First-principles data

optB86b-vdW on r2SCAN geometries run on Pd2Si (space group P-62m), Ti migration by the vacancy mechanism, on Pd's site, paired with a vacancy of Pd (remark: not checked against measurements) finished: vacancy–solute binding energy, positive for attraction = 0.14 eV
PBEsol on r2SCAN geometries run on orthorhombic rhodium silicide (RhSi) (space group Pnma), vanadium diffusing by the vacancy mechanism, on Rh's site, paired with a vacancy of Rh, axes b < a < c (remark: not checked against measurements) finished: vacancy–solute binding energy, positive for attraction = 0.21 eV
optB86b-vdW on r2SCAN geometries run on TaN (space group P-62m), Sc migration by the vacancy mechanism, on Ta's site, paired with a vacancy of Ta (remark: not checked against measurements; may not be converged with the cell's size) finished: vacancy–solute binding energy, positive for attraction = -0.34 eV
optB86b-vdW on r2SCAN geometries run on tetragonal Al3Ru2 (space group I4/mmm), scandium diffusing by the vacancy mechanism, on Ru's site, paired with a vacancy of Ru (remark: not checked against measurements; a structure wasn't relaxed in its final electronic state) finished: vacancy–solute binding energy, positive for attraction = 0.33 eV